Simulation summary

According to HSE06-D3(BJ)//r2SCAN+rVV10, the reaction Mg-O-H* + TiCl4 → Mg-O-TiCl3* + HCl (next cycle's ligand exchange; following O-H* + MgCp2 → O-Mg(C5H5)* + CpH and then O-Mg(C5H5)* + H2O → O-Mg(OH)* + CpH; the grafted Mg is bonded to two O and one OH of the surface) on α-cristobalite SiO2(101) surface with 4.9 single silanol groups/nm² (simulation cell of area 1.63 nm²) (remark: not checked against measurements; includes a rearrangement of the surface; other bonds change too; the reference surface relaxed to a lower form; the starting fragment isn't quite the equation's) has a pre-reaction adsorption energy (negative = energetically favorable) of -1.45 eV.
At the RPBE//r2SCAN+rVV10 level, the reaction GeH3SiH3(g) → GeH2SiH3* + H* (dissociative adsorption) at the two atoms of one dimer (bare Si and bare Si) on otherwise chlorine-terminated Si(001)-2×1 surface (simulation cell of area 2.36 nm²) (remark: not checked against measurements) shows a pre-reaction adsorption energy (negative = energetically favorable) of -0.08 eV and an energy change on forming the product from the separated reactants of -1.66 eV.